Within r2SCAN+rVV10, manganese iron cobalt silicide (MnFeCoSi) (space group F-43m) is found to have a theoretical energy band gap of 0.00 eV.